low-density non-crystalline InGaZnO4 (mass density 5.53 g/cm³), Ga atom (bonded to 4 O at 1.82 to 1.89 Å), defect-free, quenched sample 7
functional: HSE06 on r2SCAN geometries
remark: such values missed their lab check; a learned potential made the glass
⁷¹Ga quadrupole coupling C_Q (eQV_zz/h): 14.2 MHz